First-principles data

orthorhombic YPS [Pnma] / r²SCAN + spin-orbit coupling (remark: The undoped crystal's own electrons and holes change the coefficient by 10 μV/K or more up to 10¹⁹ per cm³ at 600 K and up to 10²⁰ at 900 K, and the second set's often at heavier doping and lower temperature too. Those values, of which some even have their sign reversed, hang on the gap, and on giving electrons and holes the same relaxation time. r2SCAN usually makes a gap too narrow. HSE06 gives these bands a gap of 0.89 eV) / undoped Seebeck coefficient with scattering by density of states (300 K): -842 μV/K / undoped Seebeck coefficient with scattering by density of states (600 K): -488 μV/K / undoped Seebeck coefficient with scattering by density of states (900 K): -347 μV/K
hexagonal yttrium mononitride [P63/mmc] / r²SCAN + spin-orbit coupling / undoped Seebeck coefficient with scattering by density of states (600 K): 34 μV/K / undoped Seebeck coefficient with scattering by density of states (900 K): -39 μV/K
Mo3Se4S2 [P3m1] / r²SCAN + spin-orbit coupling (remark: The undoped crystal's own electrons and holes change the coefficient by 10 μV/K or more up to 10¹⁸ per cm³ at 600 K and up to 10¹⁹ at 900 K, and the second set's often at heavier doping and lower temperature too. Those values, of which some even have their sign reversed, hang on the gap, and on giving electrons and holes the same relaxation time. r2SCAN usually makes a gap too narrow. HSE06 gives these bands a gap of 0.83 eV) / undoped Seebeck coefficient with scattering by density of states (300 K): -338 μV/K / undoped Seebeck coefficient with scattering by density of states (600 K): -304 μV/K / undoped Seebeck coefficient with scattering by density of states (900 K): -252 μV/K
pilsenite (Bi4Te3) [R-3m] / r²SCAN + spin-orbit coupling (remark: The undoped crystal's own electrons and holes change the coefficient by 10 μV/K or more up to 10¹⁹ per cm³ at 300 K, up to 10²⁰ at 600 K and up to 10²⁰ at 900 K, and the second set's often at heavier doping and lower temperature too. Those values, of which some even have their sign reversed, hang on the overlap, and on giving electrons and holes the same relaxation time. r2SCAN can close a real gap) / undoped Seebeck coefficient with scattering by density of states (300 K): -59 μV/K / undoped Seebeck coefficient with scattering by density of states (600 K): -39 μV/K / undoped Seebeck coefficient with scattering by density of states (900 K): -27 μV/K
Cu2Ga2SeS3 [C2] / r²SCAN + spin-orbit coupling (remark: The undoped crystal's own electrons and holes change the coefficient by 10 μV/K or more up to 10¹⁸ per cm³ at 900 K, and the second set's often at heavier doping and lower temperature too. Those values hang on the gap, and on giving electrons and holes the same relaxation time. r2SCAN usually makes a gap too narrow. HSE06 gives these bands a gap of 1.93 eV) / undoped Seebeck coefficient with scattering by density of states (600 K): -895 μV/K / undoped Seebeck coefficient with scattering by density of states (900 K): -588 μV/K
tetragonal SrGaAlTe4 [P4/nbm] / r²SCAN + spin-orbit coupling (remark: The undoped crystal's own electrons and holes change the coefficient by 10 μV/K or more up to 10¹⁸ per cm³ at 900 K, and the second set's often at heavier doping and lower temperature too. Those values hang on the gap, and on giving electrons and holes the same relaxation time. r2SCAN usually makes a gap too narrow. HSE06 gives these bands a gap of 1.33 eV) / undoped Seebeck coefficient with scattering by density of states (600 K): -854 μV/K / undoped Seebeck coefficient with scattering by density of states (900 K): -585 μV/K
rhombohedral scandium(III) selenide [R-3] / HSE06 + spin-orbit coupling / undoped Seebeck coefficient with scattering by density of states (900 K): 872 μV/K
PbS [Pnma] / r²SCAN + spin-orbit coupling (remark: The undoped crystal's own electrons and holes change the coefficient by 10 μV/K or more up to 10¹⁸ per cm³ at 900 K, and the second set's often at heavier doping and lower temperature too. Those values hang on the gap, and on giving electrons and holes the same relaxation time. r2SCAN usually makes a gap too narrow. HSE06 gives these bands a gap of 1.31 eV) / undoped Seebeck coefficient with scattering by density of states (600 K): -184 μV/K / undoped Seebeck coefficient with scattering by density of states (900 K): -187 μV/K
rhombohedral ordered Hg0.5Zn0.5O [R-3m] / r²SCAN + spin-orbit coupling (remark: The undoped crystal's own electrons and holes change the coefficient by 10 μV/K or more up to 10¹⁸ per cm³ at 900 K, and the second set's often at heavier doping and lower temperature too. Those values hang on the gap, and on giving electrons and holes the same relaxation time. r2SCAN usually makes a gap too narrow. HSE06 gives these bands a gap of 2.28 eV) / undoped Seebeck coefficient with scattering by density of states (600 K): -906 μV/K / undoped Seebeck coefficient with scattering by density of states (900 K): -595 μV/K
tetragonal AgHg2AlTe4 [I-42m] / r²SCAN + spin-orbit coupling (remark: The undoped crystal's own electrons and holes change the coefficient by 10 μV/K or more up to 10¹⁸ per cm³ at 600 K and up to 10¹⁹ at 900 K, and the second set's often at heavier doping and lower temperature too. Those values, of which some even have their sign reversed, hang on the gap, and on giving electrons and holes the same relaxation time. r2SCAN usually makes a gap too narrow. HSE06 gives these bands a gap of 0.74 eV) / undoped Seebeck coefficient with scattering by density of states (300 K): -548 μV/K / undoped Seebeck coefficient with scattering by density of states (600 K): -259 μV/K / undoped Seebeck coefficient with scattering by density of states (900 K): -169 μV/K
PbFCl-type lanthanum fluoride sulfide / r²SCAN + spin-orbit coupling / undoped Seebeck coefficient with scattering by density of states (900 K): -1017 μV/K
rhombohedral Zn3GaRhO6 [R3m] / r²SCAN + spin-orbit coupling (remark: The undoped crystal's own electrons and holes change the coefficient by 10 μV/K or more up to 10¹⁸ per cm³ at 600 K and up to 10¹⁹ at 900 K, and the second set's often at heavier doping and lower temperature too. Those values, of which some even have their sign reversed, hang on the gap, and on giving electrons and holes the same relaxation time. r2SCAN usually makes a gap too narrow. HSE06 gives these bands a gap of 2.30 eV; The holes are so heavy that they may hop rather than move in bands, which the calculation assumes) / undoped Seebeck coefficient with scattering by density of states (600 K): -680 μV/K / undoped Seebeck coefficient with scattering by density of states (900 K): -454 μV/K
rhombohedral Ti2Ru3As2 [R3m] / HSE06 + spin-orbit coupling / undoped Seebeck coefficient with scattering by density of states (600 K): 275 μV/K / undoped Seebeck coefficient with scattering by density of states (900 K): 274 μV/K
CsAuTe [Pmma] / HSE06 + spin-orbit coupling / undoped Seebeck coefficient with scattering by density of states (900 K): -853 μV/K
tetragonal Cd2GeSiP4 [I-4] / r²SCAN + spin-orbit coupling / undoped Seebeck coefficient with scattering by density of states (900 K): -225 μV/K
monoclinic La3BiO3 [C2/m] / r²SCAN + spin-orbit coupling (remark: The undoped crystal's own electrons and holes change the coefficient by 10 μV/K or more up to 10¹⁸ per cm³ at 600 K and up to 10¹⁹ at 900 K, and the second set's often at heavier doping and lower temperature too. Those values hang on the gap, and on giving electrons and holes the same relaxation time. r2SCAN usually makes a gap too narrow. HSE06 gives these bands a gap of 0.89 eV) / undoped Seebeck coefficient with scattering by density of states (600 K): 583 μV/K / undoped Seebeck coefficient with scattering by density of states (900 K): 436 μV/K